GaN:Lu (33.3 cat%), layered hexagonal structure with the layers fixed flat, εxx = εyy = +1% referred to the wurtzite phase's (0001) plane, one SQS realization, Ga₃₂Lu₁₆N₄₈ by HSE06 on r2SCAN+rVV10 geometries (remark: not checked against measurements) -> valence-band edge referenced to that of the wurtzite film, with anion-site alignment 0.72 eV, conduction band offset (this phase's CBM minus the wurtzite film's, aligned on the anions) 0.23 eV